Calculated properties

compound, symmetry, theory, result
Mn4MgO8, Pc, r²SCAN+U shifted to the HSE06 gap, 589 nm refractive index along an indicatrix axis inclined at 25° to b 2.31; index of refraction at 589 nm along a principal axis tilted 27° from a 2.34; refractive index at 589 nm for light polarized nearly perpendicular to the ab plane 2.45
GaO3H3, R-3, DFT (r2SCAN), average volume per atom 7.4 A^3/atom
Ta2FePd, P4/mmm, DFT (r2SCAN), magnitude of the Fe spin magnetic moment with spin-orbit coupling 1.60 Bohr magnetons; total spin magnetization with SOC 1.27 μB per formula unit
HfMn3Ba4O12, R-3m, r²SCAN+U, me* 40.00 m_e
GaPd3Mn, C2/c, DFT (r2SCAN), net magnetization 0.00 μB per atom
VAuTlCl6, P1, r²SCAN+U+rVV10, effective mass mn* for electrons 6° away from the a axis 4.5 m_e; electron effective mass at 12° from [011] 6.6 m_e
C16H12Br2N4O2, P-1, r²SCAN+rVV10, E_above_hull 353 meV per atom; atomization energy per atom 5.02 eV/atom; calculated density 1.92 g/cm³
C2Cl6, Pnma, hybrid DFT (HSE06), calculated minimum vertical gap between the valence and conduction bands 6.07 eV; bandgap calculated with spin–orbit coupling (SOC) 6.05 eV
LaPt2Cu, R-3m, DFT (r2SCAN), 5d-projected local density of states at the Fermi level per eV per lanthanum atom 0.55; 4f-projected local density of states at the Fermi level per eV per lanthanum atom 0.068; 5d-projected local density of states at the Fermi level per eV per platinum atom 0.19; 3d-projected local density of states at the Fermi level per eV per copper atom 0.12
Bi3Pd2Sr2, Cmcm, r²SCAN+rVV10, Vzz at the Pd nucleus -1.72 ×10²¹ V/m²; ηQ(Pd) 0.40; magnitude of CQ(Pd) 27.5 MHz; position of the highest-frequency peak in the palladium NQR spectrum 8.00 MHz
Rb2KBi2, C2/c, r²SCAN+rVV10, ⟨V_Bader⟩(Rb) 32.5 Å3; ⟨V_Bader⟩(K) 26.3 Å3; ⟨V_Bader⟩(Bi) 63.4 Å3
U2CaBa3S9, P-3m1, r²SCAN+rVV10, Vzz at the Ca nucleus -0.142 ×10²¹ V/m²; ηQ(Ca) 0.00; magnitude of CQ(Ca) 0.140 MHz; position of the highest-frequency peak in the calcium NQR spectrum 0.030 MHz